Calculated properties

Crystal & Symmetry & Functional & Result \\
\hline
MgFeSi2O6 & C2/c & r²SCAN+U & effective hole mass along the crystallographic c axis 11 m_e \\
Cd$_{2}$SiAs$_{4}$ & Pnma & r2SCAN meta-GGA & effective hole mass along the crystallographic c axis 0.25 m_e; hole eff. mass (b direction) 0.42 m_e; a-axis hole effective mass 0.80 m_e \\
BaSbF$_{6}$ & C2/m & r2SCAN meta-GGA & hole eff. mass (b direction) 22 m_e; m$_{h}$* (2° from a) 22 m_e; hole effective mass at 2° from the c* axis 24 m_e \\
Bi$_{2}$GeO$_{5}$ & Pnma & r2SCAN meta-GGA & hole eff. mass (b direction) 0.57 m_e; a-axis hole effective mass 2.3 m_e \\
Ge2TeS2 & Cc & r²SCAN+rVV10 & m$_{h}$* (16° from a) 0.63 m_e; hole eff. mass (b direction) 1.3 m_e; hole effective mass at 16° from the c* axis 5.1 m_e \\
TiNaRb$_{2}$Cl$_{6}$ & C2/m & r²SCAN+U+rVV10 & hole eff. mass (b direction) 43 m_e \\
TlTeF$_{5}$ & Pnma & r²SCAN+rVV10 & hole eff. mass (b direction) 1.9 m_e; a-axis hole effective mass 3.3 m_e; effective hole mass along the crystallographic c axis 3.7 m_e \\
NbHSeS & R3m & r²SCAN+rVV10 & in-plane (ab) hole effective mass 0.73 m_e; effective hole mass along the crystallographic c axis 1.4 m_e \\